Si(100)-(2×1) with one OH and one H coadsorbed on each dimer in a non-alternating arrangement along the row, C atom (in C6H16HfN2; bonded to 3 H and C; one of 2 alike) of the adsorbed product of the step O-H* + O-Hf(NEtMe)3* → (O)2Hf(NEtMe)2* + HNEtMe (earlier: Hf(NEtMe)4 binds at O-H and loses NEtMe as HNEtMe), coverage 0.85 per nm² by HSE06 ΔSCF on r2SCAN+rVV10 geometries (remark: its lab check passed, but had no case like this; the product may have lower forms) → BE(C 1s) relative to E_vac of the surface prior to adsorption (single-line experimental calibration) 289.43 eV
clean (10-10) surface of AlN, C atom (in CH3O; bonded to 3 H and O) of reacted MeOH (split into CH3O (on Al) and H (on N)), coverage 1.08 per nm² by HSE06 ΔSCF on r2SCAN+rVV10 geometries (remark: its lab check passed, but had no case like this; other products may be lower) → BE(C 1s) relative to E_vac of the surface prior to adsorption (single-line experimental calibration) 290.40 eV
α-cristobalite SiO2 (101) with silanol number αOH = 4.9 nm⁻² (single silanols), C atom (in a molecule with no bond to the surface; bonded to 3 H and C; one of 3 alike) of intact adsorbed NEt3, coverage 0.61 per nm² by r2SCAN ΔSCF on r2SCAN+rVV10 geometries (remark: its lab check passed, but had no case like this) → BE(C 1s) relative to E_vac of the surface prior to adsorption (single-line experimental calibration) 290.39 eV
hydroxylated (0001) surface of α-Al2O3 with a bridging OH density of 15.3 nm⁻², C atom (in C4H10AlO; bonded to H, O and 2 C) of the adsorbed product of the step O-H* + AlMe2(OiPr) → O-AlMe(OiPr)* + CH4, coverage 0.73 per nm² by r2SCAN ΔSCF on r2SCAN+rVV10 geometries (remark: its lab check passed, but had no case like this; the product may have lower forms) → BE(C 1s) relative to E_vac of the surface prior to adsorption (single-line experimental calibration) 290.45 eV